First-principles data

TaOs2Al in Fm-3m, Zn substituting for Al, 1 in 8 | DFT (PBE) (remark: doubtful: it includes the strain energy of another functional's geometry) | substitution energy: 1.54 eV
TiZrHfN3 in Imm2 | PET-MAD-S 1.6 (machine-learned potential) | shear modulus (VRH average): 136.8 GPa | E_VRH: 341.1 GPa | ν_VRH: 0.246 | aggregate compressional wave velocity V_P: 6.761 km s⁻¹ | speed of sound (shear waves, polycrystal): 3.921 km s⁻¹ | Debye temperature Θ_D from the average sound velocity: 579.3 K
ordered In0.25Ga0.75Se0.75S0.25 in P3m1, Al-on-Ga substitution (Al(Ga)) (next to 1 Ga and 3 S), 1 in every 12 substituted | HSE06@PBE | computed max. energy gap near E_F: 1.462 eV | computed E_LUMO − E_HOMO: 1.462 eV
ordered In0.4Ga0.6P in R3m | DFT (PBEsol) | hole effective mass (harmonic mean over directions): 0.203 m0 | shear modulus (VRH average): 41.82 GPa | E_VRH: 105.9 GPa | C11: 136.4 GPa | C12: 45.92 GPa
cristobalite-type BPO4 in I-4, neutral B vacancy, 48-atom cell | r2SCAN meta-GGA | average outward breathing displacement of the defect's nearest neighbours: 0.131 Å | max. displacement of host atoms: 0.210 Å
Cd2P3I in C2/c, (001) slab, 3.7 Å thin film | r2SCAN meta-GGA | mean nearest-neighbour distance: 2.432 Å | slab thickness d between the centres of the outermost atoms: 2.273 Å | shortest interatomic distance: 2.181 Å
HfTiO4 in I-4m2, neutral Hf vacancy, 30-atom cell | optB86b-vdW | net spin magnetic moment per cell: 4 μ_B | largest atomic spin magnetic moment: 1.015 μ_B
Ti2LaNaO6 in I-42m, Nb-on-Ti substitution (Nb(Ti)), x_Nb = 12.5% | r²SCAN+rVV10 (remark: doubtful: the moment doesn't fit the electron count, so bands are partly filled on this k-mesh) | net spin magnetic moment per cell: 0.549 μ_B | largest atomic spin magnetic moment: 0.075 μ_B
zinc-blende Si0.5Ge0.5 | HSE06@PBE | computed VBM–CBM gap: 1.10 eV; vs measured: Si0.5Ge0.5 (alloy, amorphous): optical gap = 1.43 eV (film, hydrogenated a-Si,Ge:H, about 50 at.% Ge, magnetron sputtered, Tauc plot)
NaPd3O4 in Pm-3n, Cd substituting for Na, 1 in 4 | RPBE (remark: doubtful: it includes the strain energy of another functional's geometry) | substitution energy: 0.67 eV
Y2Tl5In in I4/mmm, neutral In vacancy, 32-atom cell | r2SCAN meta-GGA | electronic DOS in a window of about ±0.4 eV centered on the Fermi energy: 0.482 states/eV per atom
Zn2MgCd3O6 in P31m | MACE-MPA-0 (machine-learned potential) | ΔE_f: -1.52 eV per atom